{"formula": "AgLi2LaBi2", "sg": "P-3m1", "case": "on the lattice of NaLi2LaBi2", "xc": "hybrid DFT (HSE06)", "calculated energy band gap [eV]": 0.39}
{"formula": "Mg4IrPtIn2", "sg": "P-6m2", "xc": "DFT-PBEsol", "bulk elastic modulus [GPa]": 92}
{"formula": "cubic Ba2HfNbO6", "sg": "#225", "xc": "DFT (r2SCAN)", "cell parameter a [Å]": 8.261, "D_calc [g cm⁻³]": 7.564, "average nearest-neighbor distance [Å]": 2.223, "shortest O–neighbor distance in the first coordination shell [Å]": 2.043, "longest center-to-vertex distance in the O coordination polyhedron [Å]": 2.087}
{"formula": "ZrTiMn2Cu8Ga4", "sg": "I4/mmm", "xc": "OFR2", "magnetic moment per atom [μB per atom]": 0.51}